First-principles data

Crystal, Space group, Method, Effective mass of electrons [mₑ]
TlPb2LaSe4, P2/m, r2SCAN+rVV10, 0.54
BaO20Ti10, "P-1, No. 2", r2SCAN+U, 5.90
F5O7V4, "P1, No. 1", r2SCAN+U, 11.00
CsTcF6, R-3m, DFT (r2SCAN), 12.00
Sc2(CN2)3, R-3c, DFT (r2SCAN), 2.10
B3BiS6, "P1, No. 1", DFT (r2SCAN), 0.86
AsCdO5Tl, "C2/c, No. 15", DFT (r2SCAN), 0.27
Nb2Pd3S8, Pbam, DFT (r2SCAN), 0.88